Q: What does HSE give for a Zn atom (bonded to 3 O at 1.81 to 1.94 Å; 2.4 Å from the defect's centre; 1.7 Å into the amorphous In3GaZn2O8 from the interface) at an O vacancy (charge +2; 0.1 Å into the amorphous HfO2 from the interface) in a stack of a-HfO<sub>2</sub>-coated a-In<sub>3</sub>GaZn<sub>2</sub>O<sub>8</sub> (remark: one small model of the interface; includes a wider rearrangement of the stack; atoms move off their sites)?
A: The q<sub>IAO</sub>(Zn) in the ground state is 1.51 e.

Q: What does HSE give for a Zn atom (bonded to 2 O at 2.07 to 2.19 Å and 1 Hf at 3.23 Å; 1.7 Å from the defect's centre; 1.9 Å into the amorphous HfO2 from the interface) at an O vacancy (charge 0; 3.1 Å into the amorphous HfO2 from the interface) in a stack of amorphous HfO2 on amorphous InGaZn4O7 (remark: one small model of the interface; includes a wider rearrangement of the stack)?
A: The q<sub>IAO</sub>(Zn) in the ground state is 1.10 e.